First-principles data

Crystal	Space group	System	Theory	Remark	Result
HfO2	P21/c	(-111) surface, baddeleyite structure, axes a < b < c, β = 100°, 15.7 Å slab, relaxed in the 1×1 cell, cut between atomic planes 0.67 Å apart, with O outermost on both sides, for the O atom 0.55 Å below the outermost atom	r²SCAN	-	outward displacement from the bulk site 0.02 Å; lateral displacement from the bulk site 0.18 Å; Bader charge -1.36 e; shortest O-Hf distance 2.109 Å
polar dissociation of an isolated SiFI$_{2}$ molecule to SiFI⁺ and I⁻ by electron impact	-	-	PBE0-D3(BJ)//ωB97X-D3(BJ)	not checked against measurements	thermochemical threshold energy at 0 K 7.98 eV
low-density a-InGaZnO$_{4}$ model with ρ = 5.53 g·cm⁻³	-	nearest metal to an H on metal at interstitial H (charge -1)	HSE06 on r2SCAN geometries	such values missed their lab check; a learned potential made the glass; some sites include a lasting rearrangement of the glass; most sites probably have a lower form	size of the quadrupole coupling C_Q of ⁶⁷Zn (mean over 15 sites where that is Zn) 21.9 MHz; size of the quadrupole coupling C_Q of ⁶⁷Zn (lowest of 15 sites where that is Zn) 11.1 MHz; size of the quadrupole coupling C_Q of ⁶⁷Zn (highest of 15 sites where that is Zn) 38.8 MHz; scatter (1σ) of the size of the quadrupole coupling C_Q of ⁶⁷Zn (over 15 sites where that is Zn) 9.0 MHz; size of the quadrupole coupling C_Q of ⁶⁷Zn (mean over the 8 sites where it's bonded to 3 O and 1 H) 23.5 MHz; size of the quadrupole coupling C_Q of ⁶⁷Zn (mean over the 6 sites where it's bonded to 4 O and 1 H) 20.8 MHz
the gas-phase oxidative addition RhCl(CO) + SiH2Cl2 → Rh(SiH2Cl)Cl2(CO)	-	-	ωB97M-V//ωB97X-D3(BJ)	this method missed its lab check on activation energies; a lower saddle may exist	transition-state enthalpy at 298 K (relative to the separated reactants, singlet path, step 2 of 2) -54.0 kJ/mol
diamond-cubic Ge	-	hydrogen interstitial adjacent to a lattice vacancy (H$_{i}$–v$_{Ge}$), at the measured lattice, charge -1, atom: Ge with 1 H at 1.54 Å and 3 Ge at 2.43 to 2.44 Å, 1.5 Å from the defect	r²SCAN	the ground state's spin is unsure	Bader charge of Ge (ground state) 0.25 e; change in the Bader charge of Ge (from the perfect crystal) 0.25 e
wurtzite BeO	-	germanium replacing beryllium (Ge$_{Be}$), charge +2, no free-carrier scattering, 1e20 defects/cm³, averaged over directions	HSE06 (partly with r2SCAN force constants) + T-matrix and Boltzmann transport	the same calculation in r2SCAN missed its lab check on dopants that give free carriers; the defect's scattering is probably a little low	reduction of the lattice thermal conductivity at 300 K 59 %; added thermal resistivity at 300 K 3.7 m K/kW
AlOF (amorphous)	-	reaction Al* + pyridine(g) → Al(py)* (py = pyridine) at a top Al atom (originally bonded to 4 F and 2 O), in a rebuilt form of the surface, 1.39 nm² cell	ωB97M-V//r2SCAN+rVV10	not checked against measurements; a state may be metastable; one site of one small amorphous model	reaction energy of the ligand's uptake -1.49 eV
reaction CCHCHO* + O* → CCHCO* + OH* on the Co(0001) surface	-	-	harmonic transition-state theory on optB88-vdW//rev-vdW-DF2	the same calculation in rev-vdW-DF2 missed its lab check on barriers	log10 of the forward rate constant in s⁻¹ (200 °C, per site at unit coverages) -1.9; log10 of the forward rate constant in s⁻¹ (300 °C, per site at unit coverages) 0.6; log10 of the forward rate constant in s⁻¹ (400 °C, per site at unit coverages) 2.4; log10 of the backward rate constant in s⁻¹ (300 °C, per site at unit coverages) 4.0
nitrogen substituting for oxygen in amorphous indium gallium oxide with In:Ga = 1:1	-	at an O site originally bonded to Ga at 1.82 Å, Ga at 2.01 Å, In at 2.16 Å, In at 2.20 Å, Fermi level at the conduction band minimum, against ½N2 and ½O2	r²SCAN	a learned potential made the glass; not checked against measurements, and a related check on crystals missed; one site in one model	formation energy (charge +1) 4.24 eV
SiCl$_{4}$ on the α-cristobalite SiO$_{2}$(101) facet with 4.9 NH$_{2}$ moieties per nm²	-	coverage 0.61 per nm², intact	r2SCAN+rVV10	the surface is metastable, as it has a lower form	shortest bond from adsorbate Si to surface N 1.98 Å; largest change in Si-Cl bond length on adsorption 0.106 Å
amorphous In-Ga-Zn oxide (In:Ga:Zn = 1:3:2)	-	In atom (neighbours O at 2.02, 2.05, 2.07 and 2.08 Å; H at 2.25 Å; nearest metal Zn at 2.88 Å; 2.25 Å from the defect) at interstitial H (charge 0; as H on metal; nearest metals In at 2.2 Å, Ga at 2.7 Å, Ga at 2.9 Å, Zn at 3.0 Å and Zn at 3.0 Å)	r²SCAN	a learned potential made the glass; this method's Ga and In couplings were 30 to 70% too small in two measured radicals; the isotropic part lacks core polarization; this form is never the stable one in HSE06	isotropic ¹¹⁵In hyperfine coupling -361 MHz; principal ¹¹⁵In hyperfine value (smallest in size) -346 MHz; principal ¹¹⁵In hyperfine value (middle in size) -368 MHz; principal ¹¹⁵In hyperfine value (largest in size) -369 MHz
pristine α-Al$_{2}$O$_{3}$(0001)	-	Al atom (in C2H5Al; bonded to C, and to 3 O of the surface) of reacted AlEt3 (split into C2H5Al (on O) and 2 × C2H5 (on Al)), coverage 0.73 per nm²	HSE06 ΔSCF on r2SCAN+rVV10 geometries	its lab check passed, but had no case like this; other products may be lower	core-level Al 2p3/2 binding-energy shift (relative to the substrate's own line) 0.10 eV
dissociation of adsorbed PH$_{3}$ into adsorbed PH$_{2}$ and H on Rh(111)	-	-	RPBE//rev-vdW-DF2	not checked against measurements	reaction energy (each species adsorbed separately) -0.67 eV
180° DW on (31$\bar{4}$0) in wurtzite-type CdSe	-	an IDB* with a kink every 3½ cells, whose step moves those kinks	r²SCAN	not checked against measurements	wall energy 104.4 mJ/m²; barrier for the whole wall to move one step 43.8 mJ/m²; change in polarization across the wall 96.8 μC/cm²
Ag cluster with 5 atoms on H-covered Si(111), at one H per top Si atom	-	lowest form found, unreacted with the surface	GGA-PBEsol	the same calculation in r2SCAN+rVV10 missed its lab check; rests on an intact structure that is metastable against reacting with the surface; the flat form isn't level	energy to detach one atom as an isolated adatom 1.18 eV
aqueous conversion of [TiOF(H2O)4]⁺ (distorted octahedral, singlet) to [TiF(OH)2(H2O)2]⁺ (trigonal bipyramidal, singlet)	-	balanced by liquid water	LC-ωPBE-D3(BJ)/SMD//B3LYP-D4 with no outer waters	not checked against measurements	standard Gibbs energy change at 25 °C 16.7 kJ/mol